DFT results

Ta(CH₃O)₃(NH₂)* decomposition to Ta(CH₃O)₃* and NH₂* over the N-terminated (10-11) facet of epsilon-TaN
functional: optB88-vdW//rev-vdW-DF2
remark: the same calculation in rev-vdW-DF2 missed its lab check
energy barrier for the surface reaction from the adsorbed initial state: 0.85 eV